DFT results

At the PBEsol ΔSCF on HSE06 geometries level, an added Sb atom (bonded to 2 Ge at 2.59 to 2.60 Å and 1 Si at 2.63 Å; 0.2 Å into the Si0.75Ge0.25 from the Si0.75Ge0.25/SiO2 interface at the channel's lower face) at a Si dangling bond (backed by two Ge and one Si) with Sb in place of the Si (charge 0; 0.2 Å into the Si0.75Ge0.25 from the Si0.75Ge0.25/SiO2 interface at the channel's lower face) in a stack of HfO₂/SiO₂/strained-Si₀.₇₅Ge₀.₂₅(001) stack (Si in-plane lattice parameter) (remark: atoms' shifts narrowly missed their lab check; one small model of the interface; the alloy is an ordered stand-in) shows a Sb 3d XPS chemical shift relative to the free SbH₃ molecule (solid referred to the valence band edge of Si₀.₇₅Ge₀.₂₅, molecule to the vacuum level) of -7.67 eV.